The 24 In atoms in a-InGaZnO4 (cooling rate 3 K/ps) (non-defective cell, melt-quench realization 1) was studied in DFT-r2SCAN (remark: not checked against measurements; a learned potential made the glass), where its average initial-state In 1s binding energy shift of the 11 atoms coordinated by 5 O, relative to the average over all In atoms equals 0.09 eV and its average initial-state In 1s binding energy shift of the 12 atoms coordinated by 6 O, relative to the average over all In atoms equals -0.14 eV.

Within DFT-r2SCAN, the 12 In atoms in amorphous In-Ga-Zn-O (In:Ga:Zn = 1:4:1) (non-defective cell, melt-quench realization 2) (remark: not checked against measurements; a learned potential made the glass) is found to have an average initial-state In 1s binding energy shift of the 7 atoms coordinated by 5 O, relative to the average over all In atoms of 0.08 eV and an average initial-state In 1s binding energy shift of the 4 atoms coordinated by 6 O, relative to the average over all In atoms of -0.26 eV.